Calculated properties

Within HSE06, O_i^{0} in Cr5 V3 in P4/mmm (32-atom supercell, Cr-rich conditions) (remark: doubtful: it includes the strain energy of another functional's geometry) is found to have a defect formation energy of -1.55 eV.

S_P in ordered Ba0.5Sr0.5AgP in P-3m1 (sublattice concentration 1/8) was studied in HSE06, where its calculated largest energy gap near the Fermi level equals 0.604 eV and its calculated E_gap (HOMO-LUMO) equals 0.000 eV.

Mg1 P2 Pd5 Sr1 in P4/mmm was studied in r2SCAN, where its a-axis lattice constant equals 4.162 angstrom and its length of lattice vector c equals 8.480 angstrom.

P_S (site 2 of 4) in ordered In0.375Ga0.625Se0.5S0.5 in P1 (sublattice concentration 1/8) was studied in LDA, where its calculated E_gap (HOMO-LUMO) equals 0.000 eV.

Ru_Fe (8-fold site) in Fe5 Si3 in P6_3/mcm (sublattice concentration 1/20) was studied in r2SCAN, where its a-axis lattice constant equals 6.737 angstrom, its length of lattice vector c equals 4.713 angstrom, its average distance from the impurity site to the 8 nearest atoms equals 2.425 angstrom and its volumetric strain based on volume per atom equals 1.852 %.

Within r2SCAN+D4+SOC, the (10-11) surface of UB2 in P6/mmm (11.0 Å film) is found to have a work function φ of 3.23 eV. As measured, UB2 (P6/mmm) has a work function of 3.3 eV (extrapolated to 0 K from linear high-temperature dependence).

Within PBEsol+DMFT, Y_W in D019 WCo3 in P6_3/mmc (sublattice concentration 1/6) is found to have a long-time d-shell moment in the paramagnet (maximum over sites) of 0.246 Bohr magnetons and a maximum instantaneous local moment of a d shell of 1.461 Bohr magnetons.

Within LDA, Ag1 In1 Sn1 in F-43m is found to have an electronic density of states near the Fermi level (within about 0.2 eV) of 0.405 states/eV per atom and a mean Fermi velocity ⟨vF⟩ of 11.64 10⁵ m/s.

Ta_Zn in wurtzite-derived zinc silicon nitride (sublattice concentration 1/8) was studied in r2SCAN, where its a-axis lattice constant equals 5.261 angstrom, its b lattice parameter equals 6.335 angstrom, its length of lattice vector c equals 5.021 angstrom, its average distance from the impurity site to the 4 nearest atoms equals 2.177 angstrom and its volumetric strain based on volume per atom equals 1.777 %.

As_Au in A15 Ta3Au (sublattice concentration 1/8) was studied in PBEsol, where its electronic density of states near the Fermi level (within about 0.4 eV) equals 1.034 states/eV per atom.

A neutral Au-on-Pd antisite in Pd2Au3In3 in P31m (24-atom cell) was studied in r2SCAN, where its mean outward NN displacement Δr around the defect equals 0.031 angstrom and its maximum displacement of a host atom from its unrelaxed position equals 0.106 angstrom.

Within rVV10, AsP3Te6 in Cm is found to have an isotropic shear modulus μ (Hill approximation) of 14.60 GPa, a Young's modulus (Voigt–Reuss–Hill average) of 37.75 GPa, a highest phonon frequency at q = 0 for the cell used in the calculation of 255.8 1/cm, an As2Te3–P2Te3 mixing energy (R-3m endmembers as reference) of -8.182 meV per atom and a Poisson's ratio from the Hill-averaged bulk and shear moduli of 0.293.

V_Sn^{0} in Pd1 Sn1 Y1 in P31m (supercell size: 27 atoms) was studied in HSE06, where its electronic density of states near the Fermi level (within about 0.4 eV) equals 0.385 states/eV per atom.

A neutral Hf-on-Ti antisite (site 1 of 3) in Ti3Hf2C2N3 in Imm2 (50-atom cell, from the pure elements) was studied in r2SCAN, where its defect formation energy equals -0.18 eV.

The (001) surface of CrIr4 in I4/m (7.5 Å film) was studied in r2SCAN+rVV10 (remark: doubtful: it includes the strain energy of another functional's geometry), where its E_surf equals 3.25 J/m^2.

Within r2SCAN, a neutral Mn-on-Ge antisite in MnPt7Ge2Bi2 in I4/mmm (24-atom cell) is found to have an electronic density of states near the Fermi level (within about 0.4 eV) of 0.513 states/eV per atom, a spin polarization ratio near the Fermi energy of 5.81 %, a total spin magnetic moment of the cell of 13.17 Bohr magnetons and a maximum spin magnetic moment on a single atom of 4.263 Bohr magnetons.